First-principles data

Crystal & Symmetry & Theory & Remark & Computed band gap [eV] \\
\hline
orthorhombic Ba$_4$In$_3$Sn & Pmm2 & r2SCAN meta-GGA & - & 0.00 \\
tetragonal Mg$_2$Pd$_5$SnSi$_2$ & P4/mbm & HSE06 hybrid DFT & - & 0.00 \\
monoclinic Tl$_2$Pu$_2$TiS$_6$ & C2/m & HSE06 hybrid DFT & - & 1.16 \\
rhombohedral Na$_2$TlNpBr$_6$ & R3 & HSE06 hybrid DFT & - & 3.78 \\
orthorhombic Tm$_3$InS$_6$ & Pnnm & r2SCAN meta-GGA & 4f levels left out & 1.38 \\
cubic Cs$_2$RbRhCl$_6$ & Fm$\bar{3}$m & HSE06 hybrid DFT & - & 3.54 \\
trigonal KRuTeO$_6$ & P312 & HSE06 hybrid DFT & - & 2.38 \\
hexagonal Co$_2$AsTe$_2$ & P6$_3$/mmc & HSE06 hybrid DFT & - & 0.00 \\
monoclinic NbVO$_4$ & C2 & HSE06 hybrid DFT & - & 1.12 \\
triclinic C$_7$H$_{15}$ClN$_2$O$_4$ & P1 & HSE06 hybrid DFT & - & 6.35 \\
tetragonal Cs$_2$CaNb$_2$O$_7$ & I4/mmm & HSE06 hybrid DFT & - & 2.89 \\
monoclinic Li$_3$Al$_2$VO$_6$ & C2/m & HSE06 hybrid DFT & - & 3.19 \\
RbNdTe2 & R-3m & HSE06 hybrid DFT & 4f levels left out & 1.91 \\
monoclinic SmHoNCl$_3$ & C2/m & HSE06 hybrid DFT & 4f levels left out & 3.06 \\
monoclinic TlNbO(P$_2$O$_7$) & P2$_1$/c & r2SCAN meta-GGA & - & 3.32 \\
monoclinic Ba$_2$CaIn$_2$As$_4$ & C2/m & HSE06 hybrid DFT & - & 0.77 \\
tetragonal CaNiRhGe$_2$ & I$\bar{4}$m2 & r2SCAN meta-GGA & - & 0.00 \\
cubic Fr3H6Mn & Fm-3m, #225 & HSE06 hybrid DFT & - & 0.00 \\
trigonal W$_2$TeSe$_3$ & P3m1 & HSE06 hybrid DFT & - & 1.29 \\
monoclinic Rb$_2$AcUTe$_4$ & P2/m & HSE06 hybrid DFT & - & 1.37 \\
orthorhombic V$_3$Rh$_3$Pd$_2$ & Pmmm & r2SCAN meta-GGA & - & 0.00 \\
tetragonal NaLiAl$_2$Te$_4$ & I$\bar{4}$ & HSE06 hybrid DFT & - & 3.22 \\
orthorhombic Fr$_2$ZnS$_2$ & Ibam & HSE06 hybrid DFT & - & 3.18 \\
monoclinic (H$_3$O)K(HSO$_4$)$_2$ & P2$_1$/c & r2SCAN meta-GGA & - & 6.34 \\
cubic Rb$_4$PbU$_3$O$_{12}$ & Im$\bar{3}$m & r2SCAN meta-GGA & - & 1.91 \\
tetragonal Rb$_2$PuO$_5$ & P4/mmm & HSE06 hybrid DFT & - & 2.32 \\
triclinic C$_{10}$H$_6$Cl$_3$NO$_2$S & P$\bar{1}$ & HSE06 hybrid DFT & - & 2.10 \\
cubic MgNiPdIn & F$\bar{4}$3m & r2SCAN meta-GGA & - & 0.00 \\
monoclinic LiUCl$_5$ & C2/c & HSE06 hybrid DFT & - & 3.21 \\
trigonal Ag$_2$ZrTi$_2$S$_6$ & P$\bar{3}$1m & HSE06 hybrid DFT & - & 0.83 \\
orthorhombic RbHgTe & Imm2 & HSE06 hybrid DFT & - & 0.00 \\
monoclinic Sn$_2$OBr$_2$ & C2/m & HSE06 hybrid DFT & - & 2.09 \\